Calculated properties

Q: What does r²SCAN give for the K-Zn-Bi compound K6ZnBi5 (Pmmn) (at the r2SCAN equilibrium geometry, lattice constants ordered a < c < b) (remark: without dispersion, so weakly bound layers or chains may lie too far apart; its Fermi surface is small, so slight doping could change this greatly)?
A: The resistivity–mean free path product for transport along a, constant-λ approximation is 53.1 ×10⁻¹⁶ Ω m², the resistivity–mean free path product for transport along b, constant-λ approximation is 5290 ×10⁻¹⁶ Ω m², the product of bulk resistivity and electron mean free path for current along c, with constant mean free path is 11700 ×10⁻¹⁶ Ω m² and the ρλ product (constant mean free path, from the direction-averaged conductivity) is 157 ×10⁻¹⁶ Ω m².

Task: estimate the TASK result for CsCl-type MgRh (Pm-3m) (remark: not checked against measurements).
Answer: ρ₀λ product (constant mean free path approximation) 7.72 ×10⁻¹⁶ Ω m²

Task: estimate the GGA-PBEsol result for rock-salt lanthanum monoselenide (Fm-3m) (r2SCAN-relaxed structure) (remark: without dispersion, so weakly bound layers or chains may lie too far apart).
Answer: ρ₀λ product (constant mean free path approximation) 12.3 ×10⁻¹⁶ Ω m²

Q: What does r²SCAN + SOC give for BaNi12B6 (R-3m) (r2SCAN structure)?
A: The resistivity–mean free path product for transport along a, constant-λ approximation is 15.1 ×10⁻¹⁶ Ω m², the product of bulk resistivity and electron mean free path for current along c, with constant mean free path is 18.9 ×10⁻¹⁶ Ω m² and the ρλ product (constant mean free path, from the direction-averaged conductivity) is 16.2 ×10⁻¹⁶ Ω m².

Task: estimate the GGA-PBEsol result for the Cd-In compound Cd3In (Pm-3m) (r2SCAN-relaxed structure) (remark: the lattice has imaginary phonons at 295 K in one or more functionals).
Answer: ρ₀λ product (constant mean free path approximation) 8.62 ×10⁻¹⁶ Ω m²

Q: What does GGA-PBEsol give for Pt5AlP (P4/mmm) (r2SCAN structure)?
A: The resistivity–mean free path product for transport along a, constant-λ approximation is 44.0 ×10⁻¹⁶ Ω m², the product of bulk resistivity and electron mean free path for current along c, with constant mean free path is 31.3 ×10⁻¹⁶ Ω m² and the ρλ product (constant mean free path, from the direction-averaged conductivity) is 38.7 ×10⁻¹⁶ Ω m².

Task: estimate the r²SCAN + SOC result for YPd2Si (yttrium palladium silicide) (Pnma) (r²SCAN geometry, cell setting with c < b < a).
Answer: resistivity–mean free path product for transport along a, constant-λ approximation 31.7 ×10⁻¹⁶ Ω m², resistivity–mean free path product for transport along b, constant-λ approximation 21.4 ×10⁻¹⁶ Ω m², product of bulk resistivity and electron mean free path for current along c, with constant mean free path 49.0 ×10⁻¹⁶ Ω m² and ρλ product (constant mean free path, from the direction-averaged conductivity) 30.4 ×10⁻¹⁶ Ω m²

Task: estimate the r²SCAN + SOC result for Ti3Pt5 (Ibam) (r2SCAN structure, axes a < c < b).
Answer: resistivity–mean free path product for transport along a, constant-λ approximation 18.5 ×10⁻¹⁶ Ω m², resistivity–mean free path product for transport along b, constant-λ approximation 34.1 ×10⁻¹⁶ Ω m², product of bulk resistivity and electron mean free path for current along c, with constant mean free path 25.7 ×10⁻¹⁶ Ω m² and ρλ product (constant mean free path, from the direction-averaged conductivity) 24.5 ×10⁻¹⁶ Ω m²

Q: What does r²SCAN + SOC give for Nb5Ge3B (P6_3/mcm) (r2SCAN-relaxed structure)?
A: The resistivity–mean free path product for transport along a, constant-λ approximation is 18.6 ×10⁻¹⁶ Ω m², the product of bulk resistivity and electron mean free path for current along c, with constant mean free path is 13.9 ×10⁻¹⁶ Ω m² and the ρλ product (constant mean free path, from the direction-averaged conductivity) is 16.7 ×10⁻¹⁶ Ω m².

Q: What does LAK give for SrNi3Ge2 (P63/mmc) (remark: not checked against measurements)?
A: The resistivity–mean free path product for transport along a, constant-λ approximation is 9.11 ×10⁻¹⁶ Ω m², the product of bulk resistivity and electron mean free path for current along c, with constant mean free path is 130 ×10⁻¹⁶ Ω m² and the direction-averaged ρ₀λ product (constant mean free path approximation) is 13.2 ×10⁻¹⁶ Ω m².

Task: estimate the GGA-PBEsol result for Mg2Ir5SiB2 (P4/mbm) (r2SCAN structure).
Answer: resistivity–mean free path product for transport along a, constant-λ approximation 34.7 ×10⁻¹⁶ Ω m², product of bulk resistivity and electron mean free path for current along c, with constant mean free path 17.0 ×10⁻¹⁶ Ω m² and ρλ product (constant mean free path, from the direction-averaged conductivity) 25.8 ×10⁻¹⁶ Ω m²

Q: What does LAK give for ScRu3C (scandium ruthenium carbide) (Pm-3m) (r2SCAN-relaxed structure)?
A: The ρ₀λ product (constant mean free path approximation) is 14.2 ×10⁻¹⁶ Ω m².

Q: What does HSE give for C15 Al2Lu (r2SCAN-relaxed structure)?
A: The ρ₀λ product (constant mean free path approximation) is 14.4 ×10⁻¹⁶ Ω m².

Task: estimate the r²SCAN + SOC result for BaAu2In2 (Pnma) (r2SCAN structure, axes b < a < c).
Answer: resistivity–mean free path product for transport along a, constant-λ approximation 29.9 ×10⁻¹⁶ Ω m², resistivity–mean free path product for transport along b, constant-λ approximation 13.7 ×10⁻¹⁶ Ω m², product of bulk resistivity and electron mean free path for current along c, with constant mean free path 35.6 ×10⁻¹⁶ Ω m² and ρλ product (constant mean free path, from the direction-averaged conductivity) 22.3 ×10⁻¹⁶ Ω m²

Q: What does HSE give for Rb3Cu8Se6 (rubidium copper selenide) (C2/m) (r2SCAN-relaxed structure, b < c < a)?
A: The ρλ product (constant mean free path, from the direction-averaged conductivity) is 54.6 ×10⁻¹⁶ Ω m².

Q: What does HSE give for NiCuSb2 (nickel copper antimonide) (P-3m1) (remark: not checked against measurements)?
A: The resistivity–mean free path product for transport along a, constant-λ approximation is 10.4 ×10⁻¹⁶ Ω m², the product of bulk resistivity and electron mean free path for current along c, with constant mean free path is 16.7 ×10⁻¹⁶ Ω m² and the direction-averaged ρ₀λ product (constant mean free path approximation) is 11.9 ×10⁻¹⁶ Ω m².

Q: What does HSE give for Pt3Ge2 (platinum germanide) (Cmcm) (at the r2SCAN equilibrium geometry, lattice constants ordered a < c < b)?
A: The resistivity–mean free path product for transport along a, constant-λ approximation is 9.07 ×10⁻¹⁶ Ω m², the resistivity–mean free path product for transport along b, constant-λ approximation is 16.4 ×10⁻¹⁶ Ω m², the product of bulk resistivity and electron mean free path for current along c, with constant mean free path is 16.7 ×10⁻¹⁶ Ω m² and the ρλ product (constant mean free path, from the direction-averaged conductivity) is 13.0 ×10⁻¹⁶ Ω m².

Q: What does HSE give for the Sr-Au-Ga compound Sr2Au6Ga3 (R-3c) (r2SCAN-relaxed structure)?
A: The resistivity–mean free path product for transport along a, constant-λ approximation is 25.8 ×10⁻¹⁶ Ω m², the product of bulk resistivity and electron mean free path for current along c, with constant mean free path is 33.2 ×10⁻¹⁶ Ω m² and the ρλ product (constant mean free path, from the direction-averaged conductivity) is 27.9 ×10⁻¹⁶ Ω m².

Q: What does r²SCAN + SOC give for monoclinic cobalt monogermanide (C2/m) (r2SCAN-relaxed structure, b < c < a)?
A: The ρλ product (constant mean free path, from the direction-averaged conductivity) is 12.1 ×10⁻¹⁶ Ω m².

Q: What does r²SCAN + SOC give for YPtP (yttrium platinum phosphide) (P-6m2) (r2SCAN-relaxed structure)?
A: The resistivity–mean free path product for transport along a, constant-λ approximation is 17.9 ×10⁻¹⁶ Ω m², the product of bulk resistivity and electron mean free path for current along c, with constant mean free path is 16.6 ×10⁻¹⁶ Ω m² and the ρλ product (constant mean free path, from the direction-averaged conductivity) is 17.4 ×10⁻¹⁶ Ω m².

Task: estimate the LAK result for L12 Pd3Sn (Pm-3m) (r2SCAN structure).
Answer: ρ₀λ product (constant mean free path approximation) 36.1 ×10⁻¹⁶ Ω m²

Q: What does GGA-PBEsol give for the Ba-Al compound Ba3Al5 (P6_3/mmc) (r2SCAN-relaxed structure)?
A: The resistivity–mean free path product for transport along a, constant-λ approximation is 43.2 ×10⁻¹⁶ Ω m², the product of bulk resistivity and electron mean free path for current along c, with constant mean free path is 24.5 ×10⁻¹⁶ Ω m² and the ρλ product (constant mean free path, from the direction-averaged conductivity) is 34.5 ×10⁻¹⁶ Ω m².

Q: What does GGA-PBEsol give for the Mg-Ir compound MgIr2 (P6_3/mmc) (r2SCAN-relaxed structure)?
A: The resistivity–mean free path product for transport along a, constant-λ approximation is 11.0 ×10⁻¹⁶ Ω m², the product of bulk resistivity and electron mean free path for current along c, with constant mean free path is 11.1 ×10⁻¹⁶ Ω m² and the ρλ product (constant mean free path, from the direction-averaged conductivity) is 11.0 ×10⁻¹⁶ Ω m².

Q: What does LAK give for the K-Ni-In compound KNi2In9 (P6/mmm) (r2SCAN-relaxed structure)?
A: The resistivity–mean free path product for transport along a, constant-λ approximation is 29.1 ×10⁻¹⁶ Ω m², the product of bulk resistivity and electron mean free path for current along c, with constant mean free path is 17.4 ×10⁻¹⁶ Ω m² and the ρλ product (constant mean free path, from the direction-averaged conductivity) is 23.8 ×10⁻¹⁶ Ω m².